Calculated properties

Compound & Functional & Result \\
\hline
Ag (110) (Fm$\bar{3}$m) grown on Li$_3$N (10$\bar{1}$0) (P6/mmm) & r2SCAN+rVV10 & shortest distance across 2.28 Å; interface dipole 1.57 eV \\
Hf$_2$Ge (112) (I4/mcm) grown on Au (111) (Fm$\bar{3}$m) & r2SCAN+rVV10 & work of separation 3.40 J/m²; shortest distance across 2.55 Å; contact potential -2.06 eV \\